First-principles data

gas-phase reaction of InF3 with (CH3)2NNH2 to form In(CH3N(CH3)NH)F2 by proton transfer and HF elimination by r²SCAN-D4//ωB97X-D3(BJ) → 298 K reaction enthalpy 3.1 kJ mol⁻¹
gas-phase abstraction pathway from Ga(C2H5)3 + CF3 to Ga(CH3CH)(C2H5)2 + CHF3 by PBE0-D3(BJ)//ωB97X-D3(BJ) → 298 K reaction enthalpy -47.4 kJ mol⁻¹
gas-phase reaction of HfCl4 with (CH3)2NNH2 to form Hf(CH3N(CH3)NH)Cl3 by proton transfer and HCl elimination by PW6B95-D3(BJ)//ωB97X-D3(BJ) (remark: the same calculation in ωB97M-V missed its lab check on transition metals' reaction enthalpies) → 298 K reaction enthalpy 12.1 kJ mol⁻¹
the gas-phase ligand exchange WHBr4 + AlH3 → WH2Br3 + AlH2Br by CCSD(T)//ωB97X-D3(BJ) (remark: not checked against measurements; strong spin-orbit coupling is left out) → 298 K reaction enthalpy -82.9 kJ mol⁻¹
gas-phase conversion of Ta(CH3O)5 to Ta(CH3O)4(SiH3) via silylation by Si2H6 with release of SiH3OCH3 by r²SCAN-D4//ωB97X-D3(BJ) (remark: not checked against measurements) → 298 K reaction enthalpy 44.9 kJ mol⁻¹
the gas-phase oxidative addition Ni(CO)3 + PH3 → NiH(PH2)(CO)3 by PBE0-D3(BJ)//ωB97X-D3(BJ) (remark: the same calculation in ωB97M-V missed its lab check on transition metals' reaction enthalpies; a species has a lower, rearranged form) → 298 K reaction enthalpy 37.7 kJ mol⁻¹
homogeneous gas-phase protolytic reaction between TaCl4I and HI producing TaCl3I2 and HCl by PW6B95-D3(BJ)//ωB97X-D3(BJ) (remark: the same calculation in ωB97M-V missed its lab check on transition metals' reaction enthalpies) → 298 K reaction enthalpy 9.5 kJ mol⁻¹
homogeneous gas-phase protolytic reaction between SnH(CH3)3 and H2 producing SnH2(CH3)2 and CH4 by ωB97M-V//ωB97X-D3(BJ) → 298 K reaction enthalpy -34.2 kJ mol⁻¹, ΔG of reaction at 100 °C and 1 bar -40.4 kJ mol⁻¹, ΔG of reaction at 200 °C and 1 bar -41.9 kJ mol⁻¹, ΔG of reaction at 300 °C and 1 bar -43.1 kJ mol⁻¹, ΔG of reaction at 400 °C and 1 bar -43.9 kJ mol⁻¹
InH(CH3)2 + SiH4 → InH2(CH3) + SiH3CH3 (gas-phase ligand exchange) by PW6B95-D3(BJ)//ωB97X-D3(BJ) (remark: not checked against measurements) → 298 K reaction enthalpy -19.9 kJ mol⁻¹
the gas-phase ligand exchange SiH3N(CH3)2 + BBr3 → SiH2BrN(CH3)2 + BHBr2 by ωB97M-V//ωB97X-D3(BJ) (remark: not checked against measurements) → 298 K reaction enthalpy -48.9 kJ mol⁻¹, ΔG of reaction at 100 °C and 1 bar -49.9 kJ mol⁻¹, ΔG of reaction at 200 °C and 1 bar -49.7 kJ mol⁻¹, ΔG of reaction at 300 °C and 1 bar -49.4 kJ mol⁻¹, ΔG of reaction at 400 °C and 1 bar -49.0 kJ mol⁻¹
gas-phase ligand exchange Cu(iPr-amd) + BCl3 → CuCl + BCl2N(C(CH3)(NCH(CH3)2))(CH(CH3)2), iPr-amd: N,N'-diisopropylacetamidinate by PW6B95-D3(BJ)//ωB97X-D3(BJ) (remark: not checked against measurements) → 298 K reaction enthalpy -129.3 kJ mol⁻¹
insertion reaction SiHCl3 + SiHCl → SiH2ClSiCl3 in the gas phase by ωB97M-V//ωB97X-D3(BJ) → 298 K reaction enthalpy -173.9 kJ mol⁻¹, ΔG of reaction at 100 °C and 1 bar -113.4 kJ mol⁻¹, ΔG of reaction at 200 °C and 1 bar -96.3 kJ mol⁻¹, ΔG of reaction at 300 °C and 1 bar -79.4 kJ mol⁻¹, ΔG of reaction at 400 °C and 1 bar -62.5 kJ mol⁻¹
homogeneous gas-phase protolytic reaction between B(CH3)2(OCH3) and CH3OH producing B(CH3)(OCH3)2 and CH4 by ωB97M-V//ωB97X-D3(BJ) → 298 K reaction enthalpy -136.3 kJ mol⁻¹, ΔG of reaction at 100 °C and 1 bar -124.8 kJ mol⁻¹, ΔG of reaction at 200 °C and 1 bar -121.6 kJ mol⁻¹, ΔG of reaction at 300 °C and 1 bar -118.4 kJ mol⁻¹, ΔG of reaction at 400 °C and 1 bar -115.1 kJ mol⁻¹
the gas-phase ligand exchange RuH(O)F3 + AlH3 → RuH2(O)F2 + AlH2F by r²SCAN-D4//ωB97X-D3(BJ) (remark: not checked against measurements; a species has a lower, rearranged form) → 298 K reaction enthalpy -204.4 kJ mol⁻¹
homogeneous gas-phase protolytic reaction between Ta(CH3O)I4 and CH3OH producing Ta(CH3O)2I3 and HI by PW6B95-D3(BJ)//ωB97X-D3(BJ) (remark: the same calculation in ωB97M-V missed its lab check on transition metals' reaction enthalpies) → 298 K reaction enthalpy -42.6 kJ mol⁻¹
homogeneous gas-phase protolytic reaction between GeCl4 and (CH3)3CNH2 producing GeCl3NHC(CH3)3 and HCl by PBE0-D3(BJ)//ωB97X-D3(BJ) → 298 K reaction enthalpy 31.2 kJ mol⁻¹
gas-phase ligand exchange Sc(MeCp)3 + AlCl3 → Sc(MeCp)2Cl + Al(MeCp)Cl2 by ωB97M-V//ωB97X-D3(BJ) (remark: not checked against measurements) → 298 K reaction enthalpy -56.7 kJ mol⁻¹, ΔG of reaction at 100 °C and 1 bar -68.1 kJ mol⁻¹, ΔG of reaction at 200 °C and 1 bar -71.3 kJ mol⁻¹, ΔG of reaction at 300 °C and 1 bar -74.6 kJ mol⁻¹, ΔG of reaction at 400 °C and 1 bar -77.9 kJ mol⁻¹
RuHCl3 + AlH3 → RuH2Cl2 + AlH2Cl (gas-phase ligand exchange) by CCSD(T)//ωB97X-D3(BJ) (remark: not checked against measurements; a ground state's spin is unsure) → 298 K reaction enthalpy -161.8 kJ mol⁻¹
homogeneous gas-phase protolytic reaction between Sn(CH3)2I2 and HI producing Sn(CH3)I3 and CH4 by PW6B95-D3(BJ)//ωB97X-D3(BJ) → 298 K reaction enthalpy -122.6 kJ mol⁻¹
the gas-phase addition Nb((CH3)3CN)(N(CH3)2)3 + BH3 → NbH(BH2NC(CH3)3)(N(CH3)2)3 by r²SCAN-D4//ωB97X-D3(BJ) (remark: not checked against measurements; a species has a lower, rearranged form) → 298 K reaction enthalpy -122.5 kJ mol⁻¹
the gas-phase abstraction Si(CH3)4 + F → Si(CH2)(CH3)3 + HF by PBE0-D3(BJ)//ωB97X-D3(BJ) → 298 K reaction enthalpy -137.2 kJ mol⁻¹
gas-phase reaction Ru(cyclo[CHCHCHCHN])(EtCp) + Si(NH2)4 → Ru(cyclo[CHCHCHCHN])(NHSi(NH2)3) + EtCpH, second reactant: a molecular model of an amino group; surface modeled: silicon nitride; EtCpH: 1-ethylcyclopentadiene by PBE0-D3(BJ)//ωB97X-D3(BJ) (remark: not checked against measurements; the new group bends back onto the metal, which a surface may not allow) → 298 K reaction enthalpy 196.1 kJ mol⁻¹
insertion reaction VOCl3 + SiCl2 → VO(SiCl3)Cl2 in the gas phase by ωB97M-V//ωB97X-D3(BJ) (remark: this method missed its lab check on transition metals' reaction enthalpies; a species has a lower, rearranged form) → 298 K reaction enthalpy -132.5 kJ mol⁻¹, ΔG of reaction at 100 °C and 1 bar -70.5 kJ mol⁻¹, ΔG of reaction at 200 °C and 1 bar -52.5 kJ mol⁻¹, ΔG of reaction at 300 °C and 1 bar -34.5 kJ mol⁻¹, ΔG of reaction at 400 °C and 1 bar -16.5 kJ mol⁻¹
homogeneous gas-phase protolytic reaction between Al(CH3)2Cl and CH3SH producing Al(CH3S)(CH3)2 and HCl by PBE0-D3(BJ)//ωB97X-D3(BJ) → 298 K reaction enthalpy 57.8 kJ mol⁻¹